First-principles data

PtBa2Se in R-3m, #166 | DFT-PBEsol (remark: doubtful) | m_e*: 0.30 m₀
TaAgTlKSe4 in I222, #23 | DFT-HSE06 | m_e*: 0.76 m₀
RbCs3Te2 in P-4m2, #115 | DFT-r2SCAN | m_e*: 0.33 m₀
Cu3YLa2O6 in C2/m, #12 | optB86b-vdW (remark: doubtful) | m_e*: 0.77 m₀
Ti2Sr2Ba2Se5S3 in P1, #1 | SCAN+rVV10 | m_e*: 1.41 m₀
Ag2BeIBr3 in Cm, #8 | DFT-r2SCAN | m_e*: 0.30 m₀
Ti2HfGeC4 in P3m1, #156 | TASK | m_e*: 0.54 m₀
Y2Se3 in R-3c, #167 | r2SCAN+SOC | m_e*: 0.88 m₀
HgBe3S3Se in P3m1, #156 | BLYP+U | m_e*: 0.29 m₀
RhRbTe2 in R-3m, #166 | DFT-PBEsol | m_e*: 0.18 m₀
CsMgRhCl6 in P312 | DFT-PBEsol (remark: doubtful) | m_e*: 4.06 m₀
CaNbNO2 in I4cm | DFT-r2SCAN (remark: doubtful) | m_e*: 0.63 m₀
HfZnCu2Se4 in I-4, #82 | DFT-r2SCAN | m_e*: 0.54 m₀
ZrTi2Sr3O9 in P-3m1, #164 | DFT-HSE06 | m_e*: 0.59 m₀
Cd4MgS5 in I-4, #82 | DFT-HSE06 | m_e*: 0.20 m₀
BeMgCsI5 in P1, #1 | DFT-PBEsol | m_e*: 0.32 m₀